compound & symmetry & system & functional & remark & result \\
\hline
monoclinic HfO2 & P21/c & In on Hf's site next to interstitial H, in its lowest form at each charge & HSE06 & the supercell may bias an open shell's anisotropy; not checked against measurements & change in formation energy at a hydrostatic volume change of -1.5% (charge +1, Fermi level at the valence band top) 86 meV; change in formation energy at a hydrostatic volume change of +1.5% (charge +1, Fermi level at the valence band top) -100 meV; change in formation energy at -2% biaxial strain in the (001) plane (charge +1, Fermi level at the valence band top) 134 meV; change in formation energy at +2% biaxial strain in the (001) plane (charge +1, Fermi level at the valence band top) -194 meV; change in formation energy at -1% strain under uniaxial stress along [100] (charge +1, Fermi level at the valence band top) 13 meV; change in formation energy at +1% strain under uniaxial stress along [100] (charge +1, Fermi level at the valence band top) -24 meV \\
m-zirconium oxide & - & (F(O)–Ge(Zr)) defect complex, in its lowest form at each charge & HSE06 & not checked against measurements & change in formation energy at a hydrostatic volume change of -1.5% (charge -1, Fermi level at the valence band top) 153 meV; change in formation energy at a hydrostatic volume change of +1.5% (charge -1, Fermi level at the valence band top) -137 meV; change in formation energy at -2% biaxial strain in the (001) plane (charge -1, Fermi level at the valence band top) 210 meV; change in formation energy at +2% biaxial strain in the (001) plane (charge -1, Fermi level at the valence band top) -224 meV; change in formation energy at -1% strain under uniaxial stress along [100] (charge -1, Fermi level at the valence band top) 75 meV; change in formation energy at +1% strain under uniaxial stress along [100] (charge -1, Fermi level at the valence band top) -78 meV \\
wurtzite ZnO & P63mc & Ta on Zn's site, in its lowest form at each charge & HSE06 & not checked against measurements & change in formation energy at a hydrostatic volume change of -1.5% (charge +3, Fermi level at the valence band top) 256 meV; change in formation energy at a hydrostatic volume change of +1.5% (charge +3, Fermi level at the valence band top) -255 meV; change in formation energy at -2% biaxial strain in the (001) plane (charge +3, Fermi level at the valence band top) 532 meV; change in formation energy at +2% biaxial strain in the (001) plane (charge +3, Fermi level at the valence band top) -565 meV; change in formation energy at -1% strain under uniaxial stress along [100] (charge +3, Fermi level at the valence band top) 127 meV; change in formation energy at +1% strain under uniaxial stress along [100] (charge +3, Fermi level at the valence band top) -30 meV \\
zinc-blende gallium(III) arsenide & F4̄3m & (Vac(Ga)–Hᵢ) defect complex, in its lowest form at each charge & HSE06 & - & change in formation energy at a hydrostatic volume change of -1.5% (charge -2, Fermi level at the valence band top) -62 meV; change in formation energy at a hydrostatic volume change of +1.5% (charge -2, Fermi level at the valence band top) 46 meV; change in formation energy at -2% biaxial strain in the (001) plane in the most favourable orientation (charge -2, Fermi level at the valence band top) -284 meV; change in formation energy at +2% biaxial strain in the (001) plane in the most favourable orientation (charge -2, Fermi level at the valence band top) -231 meV; change in formation energy at -1% strain under uniaxial stress along [110] in the most favourable orientation (charge -2, Fermi level at the valence band top) -150 meV; change in formation energy at +1% strain under uniaxial stress along [110] in the most favourable orientation (charge -2, Fermi level at the valence band top) -58 meV \\
4H-carborundum & - & (Mg(Si)–N(C)) defect complex, in its lowest form at each charge & HSE06 & not checked against measurements & change in formation energy at a hydrostatic volume change of -1.5% (charge +1, Fermi level at the valence band top) 95 meV; change in formation energy at a hydrostatic volume change of +1.5% (charge +1, Fermi level at the valence band top) -94 meV; change in formation energy at -2% biaxial strain in the (001) plane (charge +1, Fermi level at the valence band top) 366 meV; change in formation energy at +2% biaxial strain in the (001) plane (charge +1, Fermi level at the valence band top) -241 meV; change in formation energy at -1% strain under uniaxial stress along [100] in the most favourable orientation (charge +1, Fermi level at the valence band top) 73 meV; change in formation energy at +1% strain under uniaxial stress along [100] in the most favourable orientation (charge +1, Fermi level at the valence band top) -55 meV \\
bixbyite yttrium(III) oxide & - & (F(O)–Si(Y)) defect complex, in its lowest form at each charge & HSE06 & the supercell may bias an open shell's anisotropy; not checked against measurements & change in formation energy at a hydrostatic volume change of -1.5% (charge -1, Fermi level at the valence band top) 83 meV; change in formation energy at a hydrostatic volume change of +1.5% (charge -1, Fermi level at the valence band top) -92 meV; change in formation energy at -2% biaxial strain in the (001) plane in the most favourable orientation (charge -1, Fermi level at the valence band top) -37 meV; change in formation energy at +2% biaxial strain in the (001) plane in the most favourable orientation (charge -1, Fermi level at the valence band top) -289 meV; change in formation energy at -1% strain under uniaxial stress along [110] in the most favourable orientation (charge -1, Fermi level at the valence band top) -56 meV; change in formation energy at +1% strain under uniaxial stress along [110] in the most favourable orientation (charge -1, Fermi level at the valence band top) -85 meV \\
zircon-type hafnium orthosilicate & - & (B(Si)–F(O)) defect complex, in its lowest form at each charge & HSE06 & not checked against measurements & change in formation energy at a hydrostatic volume change of -1.5% (charge 0) -90 meV; change in formation energy at a hydrostatic volume change of +1.5% (charge 0) 79 meV; change in formation energy at -2% biaxial strain in the (001) plane (charge 0) -118 meV; change in formation energy at +2% biaxial strain in the (001) plane (charge 0) 54 meV; change in formation energy at -1% strain under uniaxial stress along [100] in the most favourable orientation (charge 0) -57 meV; change in formation energy at +1% strain under uniaxial stress along [100] in the most favourable orientation (charge 0) -17 meV \\
cubic zinc(II) selenide & - & Cl(Se) defect, in its lowest form at each charge & HSE06 & not checked against measurements & change in formation energy at a hydrostatic volume change of -1.5% (charge +1, Fermi level at the valence band top) 32 meV; change in formation energy at a hydrostatic volume change of +1.5% (charge +1, Fermi level at the valence band top) -34 meV; change in formation energy at -2% biaxial strain in the (001) plane (charge +1, Fermi level at the valence band top) 88 meV; change in formation energy at +2% biaxial strain in the (001) plane (charge +1, Fermi level at the valence band top) 52 meV; change in formation energy at -1% strain under uniaxial stress along [110] (charge +1, Fermi level at the valence band top) 53 meV; change in formation energy at +1% strain under uniaxial stress along [110] (charge +1, Fermi level at the valence band top) 15 meV \\
wurtzite gallium(III) nitride & P6₃mc & (Fe(Ga)–Ge(Ga)) defect complex, in its lowest form at each charge & HSE06 & not checked against measurements & change in formation energy at a hydrostatic volume change of -1.5% (charge 0) 28 meV; change in formation energy at a hydrostatic volume change of +1.5% (charge 0) -28 meV; change in formation energy at -2% biaxial strain in the (001) plane (charge 0) 62 meV; change in formation energy at +2% biaxial strain in the (001) plane (charge 0) -85 meV; change in formation energy at -1% strain under uniaxial stress along [100] in the most favourable orientation (charge 0) 1 meV; change in formation energy at +1% strain under uniaxial stress along [100] in the most favourable orientation (charge 0) -25 meV \\
α-quartz silicon dioxide & - & (Zr(Si)–Naᵢ) defect complex, in its lowest form at each charge & HSE06 & not checked against measurements & change in formation energy at a hydrostatic volume change of -1.5% (charge +1, Fermi level at the valence band top) 112 meV; change in formation energy at a hydrostatic volume change of +1.5% (charge +1, Fermi level at the valence band top) -97 meV; change in formation energy at -2% biaxial strain in the (001) plane (charge +1, Fermi level at the valence band top) 351 meV; change in formation energy at +2% biaxial strain in the (001) plane (charge +1, Fermi level at the valence band top) -263 meV; change in formation energy at -1% strain under uniaxial stress along [100] in the most favourable orientation (charge +1, Fermi level at the valence band top) 18 meV; change in formation energy at +1% strain under uniaxial stress along [100] in the most favourable orientation (charge +1, Fermi level at the valence band top) -119 meV \\
zinc-blende AlAs & F-43m & O on As's site next to a vacancy of Al, in its lowest form at each charge & HSE06 & the spin is unsure; not checked against measurements & change in formation energy at a hydrostatic volume change of -1.5% (charge 0) -235 meV; change in formation energy at a hydrostatic volume change of +1.5% (charge 0) 208 meV; change in formation energy at -2% biaxial strain in the (001) plane in the most favourable orientation (charge 0) -389 meV; change in formation energy at +2% biaxial strain in the (001) plane in the most favourable orientation (charge 0) 236 meV; change in formation energy at -1% strain under uniaxial stress along [110] in the most favourable orientation (charge 0) -148 meV; change in formation energy at +1% strain under uniaxial stress along [110] in the most favourable orientation (charge 0) 12 meV \\
α-Al2O3 & R-3c & vanadium (V, which isn't a vacancy) on Al's site, in its lowest form at each charge & HSE06 & the supercell may bias an open shell's anisotropy; not checked against measurements & change in formation energy at a hydrostatic volume change of -1.5% (charge 0) 107 meV; change in formation energy at a hydrostatic volume change of +1.5% (charge 0) -103 meV; change in formation energy at -2% biaxial strain in the (001) plane (charge 0) 232 meV; change in formation energy at +2% biaxial strain in the (001) plane (charge 0) -228 meV; change in formation energy at -1% strain under uniaxial stress along [100] in the most favourable orientation (charge 0) 40 meV; change in formation energy at +1% strain under uniaxial stress along [100] in the most favourable orientation (charge 0) -41 meV \\